r²SCAN+rVV10 gives an isolated slab with 8 metal-atom layers built from bulk ferroelectric Pca21 ZrO<sub>2</sub> in the (101) orientation (bulk P along [001], 3 surface oxygen per face per 37 Å² cell replaced, each by 2 fluorine atoms) (remark: not checked against measurements; it may have no barrier to the lower form; only metastable) an effective coordination number (ECN) in cation layer 1, counting from the positively polarised face of 5.6, an effective coordination number (ECN) in cation layer 2, counting from the positively polarised face of 7.3, an effective coordination number (ECN) in cation layer 3, counting from the positively polarised face of 6.6, an effective coordination number (ECN) in cation layer 4, counting from the positively polarised face of 6.3, an effective coordination number (ECN) in cation layer 5, counting from the positively polarised face of 6.4 and an effective coordination number (ECN) in cation layer 6, counting from the positively polarised face of 6.9.

r²SCAN+rVV10 predicts that an isolated slab with 8 metal-atom layers built from bulk ferroelectric Pca21 Hf<sub>0.5</sub>Zr<sub>0.5</sub>O<sub>2</sub> in the (111) orientation (polar axis: c, ordering: alternate Hf/Zr planes, positive face: F⁻ added, negative face: O → F, count on each face: 1 per 45 Å² cell) (remark: not checked against measurements) has an effective coordination number (ECN) in cation layer 1, counting from the positively polarised face of 5.8, an effective coordination number (ECN) in cation layer 2, counting from the positively polarised face of 6.7, an effective coordination number (ECN) in cation layer 3, counting from the positively polarised face of 6.8, an effective coordination number (ECN) in cation layer 4, counting from the positively polarised face of 6.8, an effective coordination number (ECN) in cation layer 5, counting from the positively polarised face of 6.8 and an effective coordination number (ECN) in cation layer 6, counting from the positively polarised face of 6.8.